Task: estimate the r2SCAN meta-GGA result for the ruthenium diboride/4H-SiC(0001) interface.
Answer: interface energy 1.77 J/m²